- pyrochlore Lu$_{2}$Zr$_{2}$O$_{7}$: GGA-PBEsol electron effective mass m* 0.55 m₀
- CeYCo$_{4}$Si$_{4}$ (C2/m, monoclinic), -2% biaxial strain in the (001) plane: LDA lattice constant a 10.15 angstrom, b-axis length 3.761 angstrom, unit cell dimension c 7.773 angstrom, mass per unit volume 6.940 g/cc, mean NN distance 2.360 angstrom, shortest Si–neighbor distance in the first coordination shell 2.211 angstrom
- Gd$_{2}$Fe$_{12}$Si$_{7}$ (P$\bar{6}$, hexagonal): PBE+U maximum site-projected spin moment 6.970 μB
- K$_{2}$Hf$_{2}$O$_{5}$ (Pnna, orthorhombic), -2.25% biaxial strain in the (001) plane: PET-MAD-S 1.6 (machine-learned potential) strain energy per atom 10.73 meV atom⁻¹, half-trace of the in-plane stress tensor (compression negative) -5.143 GPa
- PbCaFeBiO$_{6}$ (F$\bar{4}$3m, cubic): GGA-PBEsol mass per unit volume 7.648 g/cc, mean NN distance 2.096 angstrom, lattice constant a 8.083 angstrom, Pb-site bond length averaged over the 12 nearest neighbours 2.862 angstrom
- NbPbC$_{2}$ (P$\bar{3}$m1, trigonal): rev-vdW-DF2 (remark: doubtful: it includes the strain energy of another functional's geometry) enthalpy of formation 0.77 eV/atom
- AgCu$_{2}$Ti (F$\bar{4}$3m, cubic): GGA-PBE mean atomic volume 14.6 Å^3/atom
- ZrWMo$_{2}$N$_{4}$ (P2/m, monoclinic), +3% uniaxial strain along [010], other dimensions held: GGA-PBEsol density of states within about 0.2 eV of the Fermi energy 0.460 states/eV per atom, strain energy per atom 14.62 meV atom⁻¹, σ (uniaxial, tension positive) 14.65 GPa
- Y2O3 (R-3m): GGA-PBE enthalpy of formation -2.68 eV/atom [measured: Y2O3 (Ia-3): formation enthalpy -1908.5 kJ/mol]
- ZrTaAl$_{2}$ (P3m1, trigonal): LDA density of states within about 0.4 eV of the Fermi energy 0.800 states/eV per atom
- Eu2SrIrO6 (Fm-3m): MACE-MPA-0 (machine-learned potential) enthalpy of formation -2.09 eV/atom
- LaSc$_{2}$BiO$_{6}$ (R32, rhombohedral): SevenNet-0 (machine-learned potential) (remark: without LO-TO splitting) ω$_{max}$(Γ) 647 cm-1